Calculated properties

Ca3Pd2Cu (Pnma) was studied in r2SCAN, where its resistivity × MFP, worst axis equals 36.4 ×10⁻¹⁶ Ω m².
Within r2SCAN, Ca4AuInN2 (Amm2) is found to have a resistivity × MFP, worst axis of 424 ×10⁻¹⁶ Ω m².
Ir$_{3}$Si$_{2}$ (P$\bar{3}$m1, trigonal) was studied in r2SCAN, where its resistivity × MFP, worst axis equals 15.8 ×10⁻¹⁶ Ω m².
Ti2Ni2Pt (P4/mbm) was studied in r2SCAN, where its resistivity × MFP, worst axis equals 26.6 ×10⁻¹⁶ Ω m².
Co$_{2}$Mg$_{2}$P (P4/mbm, tetragonal) was studied in r2SCAN, where its resistivity × MFP, worst axis equals 48.6 ×10⁻¹⁶ Ω m².
Within r2SCAN, Ca2Yb(BO3)2 (C2/m) is found to have a resistivity × MFP, worst axis of 306 ×10⁻¹⁶ Ω m².
Within r2SCAN, Sc4Cu3Ga16 (P4/mmm) is found to have a resistivity × MFP, worst axis of 22.8 ×10⁻¹⁶ Ω m².
Within r2SCAN, Zn$_{2}$Au$_{6}$Ag (C2/m, monoclinic) is found to have a resistivity × MFP, worst axis of 12.4 ×10⁻¹⁶ Ω m².